{"compound": "α-cristobalite SiO2(101) with 4.9 Si-H per nm²", "system": "bis(ethylbenzene)molybdenum adsorbed, 1.63 nm² cell", "method": "r2SCAN+rVV10", "d(H_ads–Si_surf), shortest [Å]": 3.15, "sum of the Bader net atomic charges over the adsorbed molecule [e]": 0.01}